Q: What does HISS give for AlFe<sub>4</sub>Hf<sub>5</sub> [No. 123] (remark: doubtful)?
A: The spin polarization P close to the Fermi level is 29.19 %.

Q: What does HLE17 give for KReF6 [Fm-3m]?
A: The spin polarization P close to the Fermi level is 100 % and the maximum local spin moment is 1.658 μB.

Q: What does optB86b-vdW+U give for Al<sub>6</sub>ZnMgEu<sub>2</sub> [No. 21] (+3% biaxial strain parallel to (100))?
A: The spin polarization P close to the Fermi level is -0.05 % and the maximum local spin moment is 6.738 μB.

Task: estimate the DFT (r2SCAN) result for Cu<sub>3</sub>Ni<sub>2</sub> [No. 71] (under biaxial strain of +2% in the (100) plane, other dimensions fixed) (remark: doubtful).
Answer: spin polarization P close to the Fermi level -60.14 %, energy difference ΔE with respect to the unstrained lattice 10.53 meV/atom and mean in-plane stress σ<sub>∥</sub> (positive = tensile) 7.533 GPa

Q: What does DFT (r2SCAN) give for AlCo<sub>2</sub>Mn [No. 221]?
A: The spin polarization P close to the Fermi level is 21.05 %, the maximum local spin moment is 3.221 μB and the energy relative to the Fm-3m ordering is 47.12 meV/atom.

Q: What does DFT-LDA give for IrAgCuBr<sub>6</sub> [No. 146] (under biaxial strain of +2.4% in the (0001) plane, other dimensions fixed) (remark: doubtful: the smearing may have much effect on the result)?
A: The spin polarization P close to the Fermi level is -18.15 % and the maximum local spin moment is 0.188 μB.

Task: estimate the DFT (r2SCAN) result for UPtSb [P63/mmc].
Answer: spin polarization P close to the Fermi level 26.01 % and maximum local spin moment 2.438 μB

Task: estimate the DFT (PBEsol) result for Ba2NiP2 [I4/mmm] (at 2 GPa).
Answer: spin polarization P close to the Fermi level -9.75 % and maximum local spin moment 0.321 μB